First-principles data

## isolated slab with 8 metal-atom layers built from bulk P42/nmc Hf0.5Zr0.5O2 in the (112) orientation, indices for lattice parameters 3.6, 3.6 and 5.2 Å, cation planes alternately Hf and Zr, ε_biaxial = -1.5%, pristine surfaces
r2SCAN+rVV10 results
remark: this method missed its lab check
relative change in interlayer spacing from the bulk value for cation layers 1 and 2 (layer 1 at the surface, mean of the two faces): -14.1 %
relative change in interlayer spacing from the bulk value for cation layers 2 and 3 (layer 1 at the surface, mean of the two faces): 6.8 %
relative change in interlayer spacing from the bulk value for cation layers 3 and 4 (layer 1 at the surface, mean of the two faces): 4.9 %
relative change in interlayer spacing from the bulk value for cation layers 4 and 5 (layer 1 at the surface, mean of the two faces): -2.8 %

## a free-standing (111) film of 5 cation layers cut from rhombohedral (R3) HfO2, indexed on a 5.1 × 5.1 × 5.1 Å cell, with 1 HF taken up on each face per 44 Å² cell, faces named by its polarization as cut
r2SCAN+rVV10 results
remark: not checked against measurements; the film left that phase as it relaxed, and what it became depends on the search
interlayer relaxation between cation layers 1 and 2 relative to the bulk (numbered from the positive polar surface): -2.2 %
interlayer relaxation between cation layers 2 and 3 relative to the bulk (numbered from the positive polar surface): -1.6 %
interlayer relaxation between cation layers 3 and 4 relative to the bulk (numbered from the positive polar surface): -1.6 %
interlayer relaxation between cation layers 4 and 5 relative to the bulk (numbered from the positive polar surface): -2.2 %

## substrate-free film comprising 5 (111) cation planes of the cubic ZrO2 crystal (P-43m), -4.5% biaxial in-plane strain, bare slab, symmetry-preserving
r2SCAN+rVV10 results
remark: this method missed its lab check; keeps its phase only while its symmetry is held
interlayer relaxation between cation layers 1 and 2 relative to the bulk (numbered from the positive polar surface): -2.6 %
interlayer relaxation between cation layers 2 and 3 relative to the bulk (numbered from the positive polar surface): -0.4 %
interlayer relaxation between cation layers 3 and 4 relative to the bulk (numbered from the positive polar surface): -0.4 %
interlayer relaxation between cation layers 4 and 5 relative to the bulk (numbered from the positive polar surface): -0.5 %